compound; symmetry; case; method; remark; result
bare Au(111) surface; -; ordered monolayer of the carboxylic acid C3H6O2 (R-COOH → RCOO* + ½ H2, R = ethyl), 3.92 molecules per nm², 2 per cell; rev-vdW-DF2; "not checked against measurements; without the herringbone reconstruction"; "reaction energy per molecule (from the uncoated surface and the gas, negative if favourable) 0.13 eV; reaction energy per area (from the uncoated surface and the gas, negative if favourable) 0.5 eV/nm²; work function of the uncoated surface 5.49 eV"
amorphous InGaZnO_x (In/Ga/Zn molar ratio 5/1/6); -; "In atom (neighbours O at 2.08, 2.12, 2.13, 2.15 and 2.17 Å; nearest metal Zn at 3.02 Å; 4.37 Å from the defect) at an O vacancy with one H 2.4 Å away (charge 0; as H on metal; the missing O was bonded to 2 In and 2 Zn; the metals nearest to the vacant site are In at 1.8 Å, In at 2.0 Å, In at 2.5 Å, Zn at 2.5 Å and Zn at 2.8 Å)"; r²SCAN; "a learned potential made the glass; it may ionize in a larger cell; this form is never the stable one in HSE06"; "net s spin on the atom (in its PAW sphere) 0.002 electrons; net p spin on the atom (in its PAW sphere) 0.002 electrons; net d spin on the atom (in its PAW sphere) 0.001 electrons"
O interstitial in amorphous In-Ga-Zn-O (In:Ga:Zn = 1:3:6); -; at a site where it rests at charge 0 as a peroxide ion, with O bonded to Zn at 1.92 Å, Zn at 1.95 Å, Zn at 2.24 Å, and O bonded to Zn at 1.98 Å, Zn at 2.10 Å; HSE06 (relaxed in HSE06); "a learned potential made the glass; not checked against measurements, and a related check on crystals missed; one site in one model; includes a lasting rearrangement of the glass"; "transition level below conduction band (0/-1) 1.53 eV; transition level below conduction band (-1/-2) 1.36 eV; transition level above valence band (0/-2) 1.46 eV; transition level above valence band (0/-1) 1.38 eV; transition level above valence band (-1/-2) 1.54 eV"
zinc-blende aluminum arsenide; -; aluminum vacancy (V_Al), net spin 3 μB at charge 0 and 2 μB at charge -1; HSE; the spin is unsure; "transition level above valence band (0/-1) 0.73 eV; transition level below conduction band (0/-1) 1.36 eV"
the aqueous cleavage of the Mo-N bond of MoO2(OH)-NHMoO2OH (a cluster model of the oxidised surface of a nitride of Mo) by OH⁻; -; 3 further explicit waters, etchant at 1 mol/L, hydrolysis; r²SCAN-D4/SMD//B3LYP-D4; "this method missed its lab check; includes the metal's uptake of water; the metal may hold too few waters; forms with a further bridge, which can be much lower, were left out"; "Gibbs energy of the reactant complex relative to the separated reactants (25 °C) -93.1 kJ/mol; Gibbs energy of the transition state relative to the separated reactants (Mo-N breaks, 25 °C) -91.4 kJ/mol; Gibbs energy of the product complex relative to the separated reactants (25 °C) -165.9 kJ/mol"
adsorbate-free ZnO(10-10) (wurtzite); -; recoil ejection of O from the surface, kick 25° from the outward normal at a random open azimuth to the O atom, which has 3 O-Zn bonds to the surface and is outermost, 1.34 nm² cell at 0 K; r²SCAN molecular dynamics; "not checked against measurements; a weaker kick sends it skimming sideways, and might free it in the end"; "threshold recoil energy 7.68 eV; ratio of the threshold recoil energy to the frozen-atom removal energy 1.23"
Ge_Zn-doped MgZnO2 (Pmc2_1, 3.12% of Zn sites, 6.6×10^20 cm^-3); -; ordered alloy, periodic array of neutral dopants, at the undoped r2SCAN lattice, lowest competing form, site symmetry 1; r²SCAN; not checked against measurements; "energy relative to the preferred form with site symmetry m 0.08 eV; mean nearest-neighbor distance of Ge 2.141 Å; shortest nearest-neighbor distance of Ge 1.945 Å; longest nearest-neighbor distance of Ge 2.682 Å; displacement of Ge from the lattice site 0.13 Å"
transition state for the gas-phase protolysis reaction Al(C2H5)3 + PH3 → Al(C2H5)2(PH2) + C2H6; -; singlet path; ωB97X-D3(BJ); -; "Al-C distance (breaking bond) 2.10 Å; Al-C Mayer bond order (breaking bond) 0.67; H-P distance (breaking bond) 1.74 Å; H-P Mayer bond order (breaking bond) 0.47; Al-P distance (forming bond) 2.50 Å; Al-P Mayer bond order (forming bond) 0.53"
SiF2I2(ads) on HfSi(210) (Si-term., b < c < a); -; -; r²SCAN+rVV10//rev-vdW-DF2; "the same calculation in rev-vdW-DF2 missed its lab check on binding energies; an adsorbate has partly split"; "harmonic free energy of adsorption at 10 Pa (200 °C) -0.68 eV; harmonic free energy of adsorption at 10 Pa (300 °C) -0.43 eV; harmonic free energy of adsorption at 10 Pa (400 °C) -0.18 eV"
reaction Ir(CH2CHCHCH2)(Cp)* → Ir(cyclo[CCHCHCHCH])(CH2CHCHCH2)* + H* on Ir(211); -; -; RPBE//rev-vdW-DF2; -; "activation barrier from the adsorbed reactant 0.35 eV; energy of the transition state relative to the gas-phase reactant -1.49 eV"
cleavage of the Al–N bond by aqueous F⁻ in the AlCl2(H2O)-NHAl(OH)2(H2O) cluster model of AlN; -; 3 further explicit waters, etchant at 1 mol/L, a path on which the metal first binds the new group; r²SCAN-D4/SMD//B3LYP-D4; "this method missed its lab check; the change with temperature is unreliable; the metal has fewer neighbors than in many solids, so may react far more easily than its film; the metal may hold too few waters; ωB97M-V's barriers on metals are below measured ones; forms with a further bridge, which can be much lower, were left out"; log10 of the Eyring rate per bond in s⁻¹ (80 °C, 1 mol/L of etchant) 5.3
H-saturated diamond(111) with every topmost C atom capped by one H; -; etch step (*C)3CH + H2O(g) + H2O(g) → (*C)3C(OH) + H2(g) + H2O(g) (H2O replacing H, with a second H2O as the proton's relay), 0.88 nm² cell; r²SCAN+rVV10; -; length of the new C-O bond in the product 1.44 Å
α-aluminium oxide; -; substitutional sulfur impurity at the oxygen site (S_O), charge +4, S relaxed off the site, like an interstitial beside a vacancy, no free-carrier scattering, 1e20 defects/cm³; HSE06 (partly with r²SCAN force constants) + T-matrix and Boltzmann transport; "the same calculation in r2SCAN missed its lab check on dopants that give free carriers; the defect's scattering is probably a little low"; "mean phonon-defect scattering rate (2 THz) 5.1 ns⁻¹; mean phonon-defect scattering rate (3 THz) 46 ns⁻¹; mean phonon-defect scattering rate (4 THz) 120 ns⁻¹; mean phonon-defect scattering rate (6 THz) 350 ns⁻¹; mean phonon-defect scattering rate (8 THz) 310 ns⁻¹; mean phonon-defect scattering rate (12 THz) 290 ns⁻¹"
SiH2I adsorbed on Si-terminated MnP-type RhSi(011) (axes b < a < c) precovered with 12.6 Si per nm²; -; 1.58 nm² cell; rev-vdW-DF2; the search may have missed a lower arrangement of the layer; "shortest bond from adsorbate Si to surface Si 2.35 Å; longest Si-H bond length within the adsorbate 1.50 Å; Si-I bond length within the adsorbate 2.48 Å"
antiferrodistortive strontium titanium oxide; -; substitutional ruthenium impurity at the titanium site (Ru_Ti), charge +2, spin 1, about C1 symmetry, nucleus: O with 1 Ti at 1.96 Å, 1 Ru at 1.97 Å and 2 Sr at 2.72 to 2.76 Å, 1.97 Å from the atom with the most spin; HSE; some of the distortion may be the host's own; net p spin on the atom (in its PAW sphere) 0.062 electrons
rutile TiO2; P42/mnm; interstitial H next to interstitial H, charge 0, spin 1, about C1 symmetry, nucleus: O with 3 Ti at 1.87 to 2.03 Å, 7.12 Å from the atom with the most spin; PBEsol on HSE06 geometries; -; "isotropic ¹⁷O hyperfine coupling a 1.86 MHz; axial ¹⁷O hyperfine coupling b (A∥ = a + 2b) -0.90 MHz; net spin on the atom (in its Voronoi cell) 0.011 electrons"